{"compound": "cubic mercuric sulfate", "space_group": "F4̄3m", "method": "PBE+D3(BJ)", "remark": "doubtful: the cell is unstable against strain in DFT", "C11 [GPa]": 47.69, "C12 [GPa]": 52.48, "C44 [GPa]": -13.31}
{"compound": "monoclinic ordered Mg₀.₂₅Cd₀.₂₅Zn₀.₅Te", "space_group": "Pm", "method": "PET-OMAD-S (machine-learned potential)", "compression modulus [GPa]": 42}
{"compound": "orthorhombic Ti₂ZrBa₃O₉", "space_group": "Pmm2", "system": "uniaxial strain ε = +2% along [001]", "method": "PBEsol", "average electron effective mass [mₑ]": 0.71}
{"compound": "ScB3N4", "space_group": "Imm2", "method": "PET-MAD-S 1.6 (machine-learned potential)", "remark": "doubtful: it includes the strain energy of another functional's geometry", "E_f [eV/atom]": -0.6}